| Formula | System | Theory | Remark | Result |
|---|---|---|---|---|
| amorphous In-Ga-Zn oxide (In:Ga:Zn = 10:1:1) | O atom (bonded to 4 In at 2.08 to 2.48 Å), defect-free, quenched sample 3 | LAK on r2SCAN geometries | such values missed their lab check; a learned potential made the glass | quadrupole coupling C_Q of ¹⁷O -2.93 MHz |
| amorphous In-Ga-O with In:Ga = 1:2 | O atom (bonded to 1 In and 2 Ga; 3.02 Å from the defect) at interstitial H (charge -1; as H on metal; nearest metals Ga at 1.5 Å, Ga at 2.2 Å, Ga at 2.8 Å, Ga at 3.1 Å and Ga at 3.7 Å) | r²SCAN | such values missed their lab check; a learned potential made the glass; usually not the lowest form at this charge; includes a lasting rearrangement of the glass | quadrupole coupling C_Q of ¹⁷O 3.85 MHz; field-gradient asymmetry η 0.78 |
| amorphous In-Ga-Zn-O (In:Ga:Zn = 1:1:4) | O atom (bonded to 1 Ga and 2 Zn; 3.66 Å from the defect) at interstitial H (charge -1; as a hydroxyl; nearest metals Ga at 2.5 Å, Zn at 2.7 Å, In at 2.8 Å, Ga at 3.4 Å and Zn at 3.6 Å) | r²SCAN | such values missed their lab check; a learned potential made the glass; metals trap two of the electrons, and in HSE06 such forms are almost never as stable as charge +1; includes a lasting rearrangement of the glass | quadrupole coupling C_Q of ¹⁷O 5.29 MHz; field-gradient asymmetry η 0.47 |
| amorphous In-Ga-Zn-O (In:Ga:Zn = 5:1:3) | O atom (bonded to 2 In and 2 Zn; 3.42 Å from the defect) at an O vacancy (charge 0; the missing O was bonded to 2 In, 1 Ga and 1 Zn; nearest metals In at 1.6 Å, In at 2.0 Å, Zn at 2.5 Å, Ga at 2.8 Å and Zn at 3.6 Å) | r²SCAN | such values missed their lab check; a learned potential made the glass | quadrupole coupling C_Q of ¹⁷O -2.00 MHz; field-gradient asymmetry η 0.59 |
| InGaZnO4 (amorphous, low density, 4.75 g/cm³) | O atom (bonded to 3 In; 2.98 Å from the defect) at an O vacancy holding one H (charge -1; as H on metal; the missing O was bonded to 3 In; nearest metals In at 2.0 Å, In at 2.6 Å, In at 2.9 Å, Zn at 3.1 Å and In at 3.6 Å) | r²SCAN | such values missed their lab check; a learned potential made the glass; metals trap two of the electrons, and in HSE06 such forms are almost never as stable as charge +1 | quadrupole coupling C_Q of ¹⁷O 4.37 MHz; field-gradient asymmetry η 0.79 |
| amorphous Ga2O3 | O atom (bonded to 3 Ga; 3.08 Å from the defect) at interstitial H (charge +1; as a hydroxyl; nearest metals Ga at 2.4 Å, Ga at 2.5 Å, Ga at 2.6 Å, Ga at 2.7 Å and Ga at 3.2 Å) | r²SCAN | such values missed their lab check; a learned potential made the glass | quadrupole coupling C_Q of ¹⁷O 5.90 MHz; field-gradient asymmetry η 0.12 |
| amorphous In-Zn-O with In:Zn = 1:3 | O atom (bonded to 4 Zn; 3.76 Å from the defect) at interstitial H (charge -1; as a hydroxyl; nearest metals Zn at 2.2 Å, Zn at 2.3 Å, Zn at 2.4 Å, Zn at 2.6 Å and In at 2.8 Å) | LAK on r2SCAN geometries | such values missed their lab check; a learned potential made the glass; it may ionize in a larger cell; metals trap two of the electrons, and in HSE06 such forms are almost never as stable as charge +1 | quadrupole coupling C_Q of ¹⁷O 2.20 MHz |
| amorphous In-Ga-Zn-O (In:Ga:Zn = 1:3:6) | O atom (bonded to 1 In and 3 Zn; 3.41 Å from the defect) at an O vacancy (charge 0; the missing O was bonded to 2 In, 1 Ga and 1 Zn; nearest metals Zn at 1.8 Å, In at 1.8 Å, Ga at 2.3 Å, In at 2.6 Å and Zn at 3.3 Å) | LAK on r2SCAN geometries | such values missed their lab check; a learned potential made the glass; it may ionize in a larger cell | quadrupole coupling C_Q of ¹⁷O -2.30 MHz |
| amorphous In-Ga-Zn-O (In:Ga:Zn = 4:2:3) | O atom (bonded to 1 Ga and 3 Zn; 3.22 Å from the defect) at an O vacancy holding one H (charge +1; as H on metal; the missing O was bonded to 3 In; nearest metals In at 2.0 Å, In at 2.5 Å, Zn at 2.8 Å, In at 2.9 Å and In at 3.3 Å) | HSE06 on r2SCAN geometries | such values missed their lab check; a learned potential made the glass | quadrupole coupling C_Q of ¹⁷O -3.86 MHz |
| amorphous In-Ga-O with In:Ga = 3:1 | O atom (bonded to 2 In and 1 Ga at 1.83 to 2.09 Å), quenched sample no. 1, free of defects | HSE06 on r2SCAN geometries | such values missed their lab check; a learned potential made the glass | quadrupole coupling C_Q of ¹⁷O 5.60 MHz |
| amorphous In-Ga-Zn-O (In:Ga:Zn = 2:1:1) | O atom (bonded to 4 In; 3.97 Å from the defect) at interstitial H (charge -1; as a hydroxyl; nearest metals Ga at 2.4 Å, In at 2.7 Å, In at 2.9 Å, Zn at 2.9 Å and In at 3.1 Å) | HSE06 on r2SCAN geometries | such values missed their lab check; a learned potential made the glass; the structure isn't a minimum in HSE06; it may ionize in a larger cell; metals trap two of the electrons, and in HSE06 such forms are almost never as stable as charge +1; includes a lasting rearrangement of the glass | quadrupole coupling C_Q of ¹⁷O 2.38 MHz |
| amorphous Ga-Zn-O with Ga:Zn = 5:1 | O atom (bonded to 4 Ga; 2.90 Å from the defect) at an O vacancy (charge 0; the missing O was bonded to 3 Ga; nearest metals Ga at 1.6 Å, Ga at 1.6 Å, Ga at 2.3 Å, Ga at 3.3 Å and Ga at 3.7 Å) | LAK on r2SCAN geometries | such values missed their lab check; a learned potential made the glass | quadrupole coupling C_Q of ¹⁷O 2.05 MHz |
| amorphous Ga-Zn-O with Ga:Zn = 1:1 | O atom (bonded to 2 Ga and 1 Zn at 1.83 to 2.01 Å), quenched sample no. 2, free of defects | HSE06 on r2SCAN geometries | such values missed their lab check; a learned potential made the glass | quadrupole coupling C_Q of ¹⁷O 6.26 MHz |
| amorphous In-Ga-Zn oxide (In:Ga:Zn = 3:1:2) | O atom (bonded to 1 In, 1 Ga and 2 Zn; 2.85 Å from the defect) at interstitial H (charge -1; as H on metal; nearest metals Zn at 1.8 Å, In at 1.9 Å, In at 2.8 Å, Zn at 3.1 Å and Ga at 3.3 Å) | r²SCAN | such values missed their lab check; a learned potential made the glass; usually not the lowest form at this charge | quadrupole coupling C_Q of ¹⁷O 2.73 MHz; field-gradient asymmetry η 0.85 |
| amorphous In-Ga-Zn-O (In:Ga:Zn = 3:2:1) | O atom (bonded to 2 In and 1 Zn; 3.36 Å from the defect) at interstitial H (charge +1; as a hydroxyl; nearest metals Ga at 2.4 Å, Zn at 2.5 Å, Ga at 3.1 Å, In at 3.2 Å and Zn at 3.7 Å) | HSE06 on r2SCAN geometries | such values missed their lab check; a learned potential made the glass | quadrupole coupling C_Q of ¹⁷O 2.73 MHz |
| amorphous In-Ga-Zn-O (In:Ga:Zn = 1:4:1) | O atom (bonded to 2 In, 1 Ga and 1 Zn; to 2 In and 1 Ga without the defect; 3.36 Å from the defect) at interstitial H (charge -1; as a hydroxyl; nearest metals Ga at 2.4 Å, Ga at 2.5 Å, In at 2.6 Å, Ga at 2.7 Å and In at 2.9 Å) | HSE06 on r2SCAN geometries | such values missed their lab check; a learned potential made the glass; metals trap two of the electrons, and in HSE06 such forms are almost never as stable as charge +1; includes a lasting rearrangement of the glass; the sign means little, as η is near 1 | quadrupole coupling C_Q of ¹⁷O 3.06 MHz |